Simulation summary

* In2AlP3 (indium aluminum phosphide) [P3m1]: DFT (PBEsol) E_f -0.30 eV atom⁻¹
* In2GaN3 (indium gallium nitride) [P3m1]: PET-OMat-S+D3(BJ) (machine-learned potential) E_f -0.17 eV atom⁻¹